Computed values

Within PBEsol ΔSCF on r2SCAN+rVV10 geometries, an O atom (in a molecule with no bond to the surface; bonded to H and P; donating an H bond to O; one of 2 alike) of intact adsorbed BuPO3H2 on α-cristobalite SiO2(101) with 4.9 single silanols per nm² (coverage 0.61 per nm²) (remark: not checked against measurements) is found to have a core-level O 1s binding-energy shift (relative to O bonded to H and P in gaseous BuPO3H2) of -0.85 eV.

Within r2SCAN ΔSCF, an O atom (neighbours Ga at 1.94 Å (which has 4 O), Zn at 2.07 Å (4 O), In at 2.08 Å (4 O), Zn at 2.18 Å (4 O)) in reduced-density amorphous InGaZnO<sub>4</sub> (ρ = 4.75 g cm⁻³) (defect-free, quenched sample 8) (remark: not checked against measurements; a learned potential made the glass) is found to have a core-level O 1s binding-energy shift (relative to its element's mean in the defect-free film) of 0.48 eV.

An O atom (of a hydroxyl; neighbours Zn at 1.96 Å (which has 3 O), Zn at 1.96 Å (4 O), In at 2.44 Å (6 O); H at 0.997 Å; 1.0 Å from the defect) at an O vacancy holding two H (charge +2; as one H on metal and a hydroxyl; the missing O was bonded to 1 In and 3 Zn; nearest metals Zn at 2.0 Å, Zn at 2.0 Å, In at 2.1 Å, Zn at 2.4 Å and Zn at 3.6 Å) in amorphous In-Ga-Zn oxide (In:Ga:Zn = 1:1:2) was studied in HSE06 ΔSCF on r2SCAN geometries (remark: a learned potential made the glass; without the cell's charged background, about 0.2 eV higher per unit of positive charge), where its core-level O 1s binding-energy shift (relative to its element's mean in the defect-free film) equals 1.96 eV.